Simulation summary

compound	space group	method	bulk modulus B<sub>0</sub> [GPa]
CaBaSn<sub>2</sub>O<sub>6</sub>	P4/mmm, #123	rigid-ion Morse (force field)	156
LaYGa<sub>2</sub>O<sub>6</sub>	P4/mmm, #123	MACE-MPA-0 (machine-learned potential)	187
PbSi<sub>5</sub>N<sub>8</sub>	Pm, #6	GFN1-xTB (tight binding)	145
ZrCuGa<sub>2</sub>	P4/nmm, #129	PET-MAD-S 1.6 (machine-learned potential)	101
Pt2GeSi	P4/mmm	DFT-PBE	163
Hf<sub>3</sub>P<sub>2</sub>S<sub>3</sub>	P-62m, #189	MACE-MPA-0 (machine-learned potential)	102
BaSrGa<sub>4</sub>Te<sub>8</sub>	C2, #5	PET-OMat-S (machine-learned potential)	21
Hf<sub>3</sub>SnO<sub>8</sub>	P-43m, #215	MACE-MPA-0+D3(BJ) (machine-learned potential)	229